monoclinic hafnium dioxide, Hf-site Na, net magnetization 1 μB (q = -2), 0 μB (q = -3); r2SCAN (remark: one charge is never the lowest (negative U); such energies were too low in their lab check); classical (Franck-Condon) emission energy for radiative electron capture at charge -2 2.46 eV